Computed values

## m-ZrO2, substitutional Mg impurity at the Zr site complexed with a substitutional C impurity at the O site, charge 0, spin 1, on the O site with 3 Zr at a mean 2.09 Å, about C1 symmetry, nucleus: Mg with 6 O at 2.00 to 2.34 Å and 1 C at 2.40 Å, part of the defect, 2.4 Å from the atom with the most spin
DD-PBE0 on HSE06 geometries results
remark: the isotropic part lacks core polarization
isotropic hyperfine constant a(²⁵Mg): 1.04 MHz
b(²⁵Mg) = (A∥ − a)/2: -0.28 MHz

## AlN, substitutional Mg impurity at the Al site complexed with a substitutional Ga impurity at the Al site, charge 0, spin 1/2, about Cs symmetry, nucleus: Mg with 4 N at 1.99 to 2.24 Å, part of the defect, 2.24 Å from the atom with the most spin
DD-PBE0 on HSE06 geometries results
remark: the isotropic part lacks core polarization
isotropic hyperfine constant a(²⁵Mg): 8.76 MHz
b(²⁵Mg) = (A∥ − a)/2: -1.77 MHz

## beta-Ga2O3 (space group C2/m, no. 12), substitutional Mg impurity at the Ga site complexed with a substitutional Mg impurity at the Ga site, charge +1, spin 3/2, on the Ga site with 6 O at a mean 2.00 Å and the Ga site with 6 O at a mean 2.00 Å, about C1 symmetry, nucleus: Mg with 6 O at 1.97 to 2.15 Å, part of the defect, 2.15 Å from the atom with the most spin
DFT-HSE06 results
remark: the isotropic part lacks core polarization
isotropic hyperfine constant a(²⁵Mg): 1.29 MHz
b(²⁵Mg) = (A∥ − a)/2: 0.08 MHz

## MgO, substitutional Sn impurity at the Mg site, charge +1, spin 1/2, about Oh symmetry, nucleus: Mg with 6 O at 2.06 to 2.11 Å, 4.25 Å from the atom with the most spin, mean of 6 alike
DFT-HSE06 results
remark: this charge is never the stable one; the isotropic part lacks core polarization
isotropic hyperfine constant a(²⁵Mg): -5.44 MHz
b(²⁵Mg) = (A∥ − a)/2: -0.35 MHz

## 4H-SiC, substitutional vanadium impurity at the Si site complexed with a substitutional Mg impurity at the Si site, 4H polytype, charge +1, spin 1, on the hexagonal site of Si and the quasi-cubic site of Si, about Cs symmetry, nucleus: Mg with 4 C at 2.09 to 2.16 Å, part of the defect, 2.12 Å from the atom with the most spin
DD-PBE0 on HSE06 geometries results
remark: the isotropic part lacks core polarization
isotropic hyperfine constant a(²⁵Mg): 8.50 MHz
b(²⁵Mg) = (A∥ − a)/2: 1.60 MHz

## c-BN, H interstitial complexed with a substitutional Mg impurity at the B site, charge +1, spin 1/2, about Cs symmetry, nucleus: Mg with 4 N at 1.83 to 1.86 Å, part of the defect, 1.86 Å from the atom with the most spin
DFT-HSE06 results
remark: probably depends on the cell's size; the isotropic part lacks core polarization
isotropic hyperfine constant a(²⁵Mg): 9.63 MHz
b(²⁵Mg) = (A∥ − a)/2: -2.97 MHz